DFT results

Al1 Mn4 Tl1 in Cmmm; r²SCAN+rVV10 (remark: doubtful: the reference from which the result counts may be unsound); formation energy 0.5 eV/atom
ZnMnO3 in R-3; GAM; formation energy -1.3 eV/atom
Ag2 Au1 Se4 Ti1 Tl1 in P-42m; DFT-PBEsol; formation energy -0.4 eV/atom
Ge1 Hg2 P4 Sn1 in I-4; LAK (remark: doubtful: it includes the strain energy of another functional's geometry); formation energy 0.1 eV/atom